* BaCuCrAs2 [I-4m2], (100) surface, 8.1 Å thick layer: WC net magnetic moment μ 0.60 μB per atom
* BaY2NiO5 [Immm], (100) surface, 5.6 Å thick layer: DFT (r2SCAN) (remark: not the ground state; doubtful: two programs disagree under PBEsol) net magnetic moment μ 0.22 μB per atom
* La2CoCuO6 [R-3], (11-20) surface, 8.2 Å thick layer: DFT (r2SCAN) (remark: doubtful) net magnetic moment μ 0.27 μB per atom
* Fe2Ga2S5 [P-3m1], nanosheet, 2L: v2-sregTM (remark: not the ground state) net magnetic moment μ 0.87 μB per atom
* NdRuAsO [P4/nmm], (100) surface, 4.0 Å thick layer: DFT (PBEsol) net magnetic moment μ 0.73 μB per atom
* Hf5Fe4Cu [P4/mmm], (110) surface, 8.7 Å thick layer: hybrid DFT (HSE06) net magnetic moment μ 0.34 μB per atom
* Rb2NiCl5 [I4mm], (100) surface, 10.5 Å film: hybrid DFT (HSE06) net magnetic moment μ 0.12 μB per atom
* FeIr2Rh [I-4m2], (100) surface, 5.6 Å thick layer: BEEF-vdW net magnetic moment μ 0.91 μB per atom
* Fe2IrAl3 [P4/mmm]: DFT (r2SCAN) net magnetic moment μ 0.21 μB per atom
* YFe4Ge2 [P42/mnm], (100) surface, 7.1 Å film: DFT (r2SCAN) net magnetic moment μ 1.20 μB per atom
* CrMnIrSi, (110) surface slab, ~8 Å thick, outermost Cr replaced by Nb: DFT (r2SCAN) (remark: doubtful) net magnetic moment μ 0.40 μB per atom
* UTi2O6 [C2/m], (110) surface, 6.8 Å film: DFT (PBEsol) net magnetic moment μ 0.22 μB per atom
* full-Heusler MnFe2Ge, (110) surface, 4.0 Å thick layer: DFT-LDA net magnetic moment μ 2.08 μB per atom
* Hf4Zr4Ir4CoNi3 [P-43m]: DFT (PBEsol) net magnetic moment μ 0.05 μB per atom
* CrPdAs [Pnma]: DFT-LDA net magnetic moment μ 1.01 μB per atom
* Co2NiCu3 [P3m1], (11-20) surface, 7.4 Å thick layer: vdW-DF-cx net magnetic moment μ 0.64 μB per atom
* MgMoF6 [C2/m]: HSE03 net magnetic moment μ 0.25 μB per atom
* Fe2Pt5Ni3 [P4/mmm]: HISS net magnetic moment μ 1.20 μB per atom
* MnCo2Al [Fm-3m]: OFR2 net magnetic moment μ 1.00 μB per atom; vs experimental value: saturation moment per atom = 1.01 μB (bulk)
* Zr3VO [Cmcm]: hybrid DFT (HSE06) net magnetic moment μ 0.52 μB per atom
* PtNi2 [Cmcm], (010) surface, 11.0 Å thick layer: DFT-LDA net magnetic moment μ 0.58 μB per atom
* AcCuTeO6 [P312]: BEEF-vdW net magnetic moment μ 0.22 μB per atom
* Cs2IrBr5 [P4/mmm]: DFT (PBEsol) net magnetic moment μ 0.07 μB per atom
* FeCoSi [Pnma]: DFT-LDA net magnetic moment μ 0.23 μB per atom
* FeCo4Ni2 [R3m]: DFT (PBEsol) net magnetic moment μ 1.44 μB per atom
* Ti2FeIr2PdZnGa [I2_12_12_1]: DFT (PBEsol) net magnetic moment μ 0.04 μB per atom
* CsYMnBr6 [P312], (11-20) surface, 7.0 Å film: EV93 net magnetic moment μ 0.56 μB per atom
* La2PuB6C3 [R-3m]: PBEsol+SOC (remark: not the ground state) net magnetic moment μ 0.36 μB per atom
* UIrSi3 [I4mm], (100) surface, 8.2 Å thick layer: DFT (PBEsol) net magnetic moment μ 0.44 μB per atom
* RbCrSe2 [P-3m1], (11-20) surface, 3.8 Å film: hybrid DFT (HSE06) net magnetic moment μ 0.75 μB per atom
* CoAlF6 [R-3]: hybrid DFT (HSE06) net magnetic moment μ 0.50 μB per atom
* IrCo2Ni [P-6m2]: hybrid DFT (HSE06) net magnetic moment μ 1.43 μB per atom